Computed values

DFT (PBEsol) gives Sn3SiO8 (P2) an energy of mixing from SnO2 and SiO2 in the Pbcn structure of 57.83 meV/atom.